Computed values

Al3Ti (I4/mmm, #139), Co substitutional on Ti, D022 structure | r2SCAN + defect scattering theory (remark: not checked against measurements; it's magnetic in only some functionals) | Δρ0,avg/c in the dilute limit: 39.6 μΩ cm per at.% | specific residual resistivity along the a axis (dilute limit): 36.2 μΩ cm per at.% | Δρ0,c per at.% in the dilute limit: 46.2 μΩ cm per at.%
gaseous NbOCl⁻, quartet, anion of: chlorooxoniobium | ωB97X-D3(BJ) | d(Nb–O): 1.723 Å | d(Nb–Cl): 2.453 Å | Cl–Nb–O interatomic angle: 132 deg
3C-SiC (F-43m, #216), Co substitutional on C | HSE06 | r_min(Co–C), charge state q = +2: 2.05 Å | magnitude of the Co displacement from its lattice site for defect charge +2: 1.45 Å | r_min(Co–Si), charge state q = +1: 2.08 Å | magnitude of the Co displacement from its lattice site for defect charge +1: 1.36 Å
HfCl4 adsorbed on OH-terminated amorphous SiO2 (4.1 OH nm⁻²), coverage 0.69 per nm², intact | r2SCAN+rVV10 (remark: distant slab atoms move, so it may depend on the cell's size; one small patch, and a learned potential made the glass; the surface is metastable, as it has a lower form) | closest bonding distance of adsorbate Hf to surface O: 2.32 Å | shortest H···Cl hydrogen-bond distance (surface O-H donor): 2.35 Å | largest change in hafnium-chlorine bond length on adsorption: 0.139 Å
the aqueous cleavage of the Si-O bond of SiF3-OSO2OH (a cluster model of SiO2 in sulfuric acid) by water, 3 further explicit waters, in pure water, associative path | PBE0-D3(BJ)/SMD//B3LYP-D4 (remark: this method missed its lab check) | G(product complex) − G(separated reactants) at 25 °C: -79.7 kJ/mol
gas-phase reaction e + CFBr2 → CFBr + Br⁺ + 2e | r2SCAN-D4//ωB97X-D3(BJ) (remark: not checked against measurements) | thermochemical reaction threshold ΔE(0 K): 14.01 eV
bare Si(100) in the p(2×2) buckled-dimer reconstruction, C atom (bonded to 3 H and In; one of 3 alike) of intact adsorbed InMe3, coverage 0.85 per nm² | HSE06 ΔSCF on r2SCAN+rVV10 geometries (remark: its lab check passed, but had no case like this; at best metastable, as a reacted form is lower) | C 1s core-level binding energy (CLBE, from the surface's pre-adsorption vacuum level, aligned to one measured peak): 287.25 eV
TaSi2 (P6_222, #180), substitutional Ga on the Si site at a stacking fault on the (0001) plane, with a shift of 1/6[2-1-10] | RPBE on r2SCAN geometries (remark: not checked against measurements) | E_seg at the site nearest the fault plane, negative for binding: 0.030 eV
Ir (Fm-3m, #225), substrate-free layer, 0.68 nm thick, parallel to the (110) plane, 5 atomic layers | PBEsol on rescaled r2SCAN geometries (remark: not checked against measurements) | excess energy with respect to bulk at 0 K: 0.864 eV per atom | excess energy per unit nominal surface area at 0 K: 3.33 J/m2
Sc-substituted polar orthorhombic ZrO2 with Sc on 6.25% of cation sites and 1.56% of the O sites vacant to compensate it, (001) film at -1% biaxial strain, one quasi-random Zr30Sc2O63 cell, uniform polarization reversal with the polar and spacer layers swapping roles | r2SCAN+rVV10 | mean anion displacement between the two polarization states, relative to the cations: 0.551 Å | Z* of an anion averaged over its travel: -2.01 e
Ge–H bond scission by HF2⁻(aq) in the GeH(GeH3)2-H cluster model of germanium, 4 further explicit waters, etchant at 1 mol/L, direct path with no adduct | r2SCAN-D4/SMD//B3LYP-D4 (remark: this method missed its lab check; the change with temperature is unreliable; ωB97M-V's barriers for Ge and SiGe are far above those from measured etch rates) | log10 of the per-bond transition state theory rate in s⁻¹ at 80 °C in 1 M etchant: -6.7
gaseous SiMe(NH2)2⁻, singlet, anion of: diamido(methyl)silicon | ωB97X-D3(BJ) | net atomic charge of silicon in the Hirshfeld scheme: -0.14 e | Hirshfeld (stockholder) charge of the coordinated methyl group: -0.28 e | sum of Hirshfeld atomic charges within each amido ligand: -0.29 e